YGe on a 3C-SiC(100) substrate by DFT (r2SCAN) -> interface energy E_int 1.44 J m⁻²
P63/mmc V2GaC(0001) on P42/nmc ZrO2(001) by r2SCAN+rVV10 with HSE06 band edges (remark: this method failed a lab check: a barrier's change between two metals on one substrate) -> n-type Schottky barrier height 0.88 eV, p-type Schottky barrier height 4.81 eV